First-principles data

formula, symmetry, case, theory, volume [Å3/atom]
Cr4PtPdNi2, "Cmmm, orthorhombic", at 10 GPa, r²SCAN, 11.7